DFT results

Q: What does vdW-DF-C09 give for B1 Ga1 P2 [P3m1]?
A: The polycrystalline transverse sound velocity is 4.584 km/s and the elastic Debye temperature θ_D is 598.2 K.

Task: estimate the DFT-PBE result for Li2Mn3B2 [Pbam].
Answer: maximum atom-resolved spin moment 2.100 μ_B